Computed values

Task: estimate the HSE result for ScB3O6 [C2, #5].
Answer: formation energy per atom -2.82 eV/atom

Q: What does r²SCAN give for Ni3IrSb8 [P2/m]?
A: The mean energy for a set of vacant lattice sites is 1.83 eV.

Task: estimate the r²SCAN result for the (01-12) surface of Ba3Mn2IrO9 [R-3m].
Answer: surface energy 1.00 J/m2

Task: estimate the r2SCAN+rVV10 result for cubic lutetium oxide.
Answer: formation energy per atom -3.92 eV/atom
In experiments on Lu2O3 (Ia-3), the formation enthalpy is -448.9 kcal/mol (body-centred cubic, 298.15 K).